Calculated properties

Calculations on the (010) surface of MgLa2TiO6 (P21/c) (11.1 Å film) with GGA-PBE yield a calculated band gap of 3.0 eV. With AM05, we obtain for a neutral vacant O site (Va_O) (site 8 of 8) in monoclinic Al₄CdO₈Zn (Cm, #8) (cell size N_atoms = 28) a calculated widest gap near the Fermi level of 2.249 eV and a calculated gap between filled and empty levels of 2.249 eV. Calculations on a (101̄0) thin film of NbP₃Ta₂ (~10 Å thick ({11-20} of the parent hexagonal lattice), outermost Ta replaced by W) with GGA-PBEsol yield a work function of 4.6 eV. With PET-OMat-S (machine-learned potential), we obtain for orthorhombic Hf₂N₄Ti₅Zr (Amm2, #38) a shear modulus (Hill average) of 111.7 GPa, a Young's modulus (Hill average) of 280.0 GPa, a highest zone-centre vibration of the computed cell of 584.8 cm⁻¹ and an energy of mixing from Zr3Ti5N4 and Hf3Ti5N4 in the Amm2 structure of 0.174 meV/atom. With r²SCAN, we obtain for Ga substituting for Pt in Cs2PtI6 (Fm-3m) (1 in 4) a lattice constant a of 11.55 Å, a mean distance from the doped site to its 6 nearest neighbours of 2.809 Å and a change in volume per atom of -0.536 %. Calculations on the (10-11) surface of CaZn2Sb2 (P-3m1) (3.5 Å film) with GGA-PBE yield a surface energy of 0.4 J/m². With r²SCAN, we obtain for orthorhombic Al₄GaP₅ (Imm2, #44) a volume of 21 Å³ per atom. With r2SCAN+rVV10, we obtain for an atomically thin sheet of rhombohedral Cl₃Cr (R3̄, #148) (2 ML) an ionization potential of 7.4 eV.